m-HfO2, P substituting for Hf, q = 0, S = 1/2, approximately C1 symmetry
functional: PBEsol on HSE06 geometries
remark: this charge is never the stable one
N↑ − N↓ summed over all Hf atoms: 0.03 electrons
N↑ − N↓ summed over all O atoms: 0.46 electrons
N↑ − N↓ summed over all P atoms: 0.51 electrons